Calculated properties

compound  case  method  result
gaseous NbF5(NMe3)  -  PBE0-D3(BJ)  dipole moment 4.93 D; ε_HOMO -9.01 eV; theoretical E_gap (HOMO-LUMO) 6.55 eV; zero point energy 356.3 kJ/mol; standard absolute molar entropy, 298 K 471 J/(mol K); harmonic ν̃ of the most intense IR band 671 cm-1
two-atom system of uncharged Mn and Co in free space  lowest-energy state found, μ > 0 for Co(δ+) polarity  scalar-relativistic r²SCAN  net electric dipole at a pair distance of 1.2 Å -0.29 D; net electric dipole at a pair distance of 1.3 Å -0.33 D; net electric dipole at a pair distance of 1.4 Å -0.72 D; net electric dipole at a pair distance of 1.5 Å -0.54 D; net electric dipole at a pair distance of 1.6 Å -0.43 D; net electric dipole at a pair distance of 1.8 Å -0.67 D
gaseous RhH2(MeCp)  -  ωB97X-D3(BJ)  dipole moment 2.44 D
two-atom system of uncharged C and Sc in free space  lowest-energy state found, μ > 0 for Sc(δ+) polarity  scalar-relativistic r²SCAN  net electric dipole at a pair distance of 1.4 Å 5.58 D; net electric dipole at a pair distance of 1.5 Å 5.97 D
gaseous Zr(NMe2)4(NCMe)  NCMe: acetonitrile  PBE0-D3(BJ)  dipole moment 6.90 D; ε_HOMO -4.96 eV; theoretical E_gap (HOMO-LUMO) 4.26 eV; zero point energy 972.7 kJ/mol; standard absolute molar entropy, 298 K 731 J/(mol K); harmonic ν̃ of the most intense IR band 2945 cm-1
two-atom system of uncharged Ar and Cu in free space  lowest-energy state found, μ > 0 for Cu(δ+) polarity  scalar-relativistic r²SCAN  net electric dipole at a pair distance of 1.8 Å -2.89 D; net electric dipole at a pair distance of 2 Å -2.73 D; net electric dipole at a pair distance of 2.2 Å -2.39 D; net electric dipole at a pair distance of 2.4 Å -1.96 D; net electric dipole at a pair distance of 2.6 Å -1.53 D; net electric dipole at a pair distance of 2.8 Å -1.15 D
gaseous AgCl  name: silver monochloride  ωB97M-V without VV10//ωB97X-D3(BJ)  dipole moment 6.08 D
two-atom system of uncharged B and Bi in free space  lowest-energy state found, μ > 0 for Bi(δ+) polarity  scalar-relativistic r²SCAN  net electric dipole at a pair distance of 0.2 Å 2.21 D; net electric dipole at a pair distance of 0.25 Å 2.73 D; net electric dipole at a pair distance of 0.3 Å 1.76 D; net electric dipole at a pair distance of 0.35 Å 0.39 D; net electric dipole at a pair distance of 0.4 Å -1.01 D; net electric dipole at a pair distance of 0.45 Å -2.53 D
gaseous C8H12Ge (SMILES C=[CH][Ge]([CH]=C)([CH]=C)[CH]=C)  from the crystal with space group Pbca, 8 formula units per primitive cell, hypothetical packing copied from the Si analogue  rev-vdW-DF2  dipole moment 0.16 D; ⟨Ge–C⟩ 1.950 Å
gaseous PtOF2  name: difluorooxoplatinum  ωB97M-V without VV10//ωB97X-D3(BJ)  dipole moment 0.50 D
gaseous Hf(C11H19O4)2(NEt2)2 (C11H19O4 has SMILES CC(C)(C)OC(=O)C=C([O-])OC(C)(C)C)  from the crystal with space group P-1, 4 formula units per primitive cell, an ordered model of a disordered crystal  rev-vdW-DF2  dipole moment 1.06 D; ⟨Hf–O⟩ 2.157 Å; ⟨Hf–N⟩ 2.058 Å
gaseous Zr(OMe)4(PMe3)  -  PBE0-D3(BJ)  dipole moment 3.06 D; ε_HOMO -6.57 eV; theoretical E_gap (HOMO-LUMO) 6.22 eV; zero point energy 730.5 kJ/mol; standard absolute molar entropy, 298 K 700 J/(mol K); harmonic ν̃ of the most intense IR band 1215 cm-1